DFT results

the gas-phase dissociation BF3(NHMe2) → BF2(NHMe2) + F by CCSD(T)//ωB97X-D3(BJ) (remark: not checked against measurements) -> dissociation energy at 0 K 7.42 eV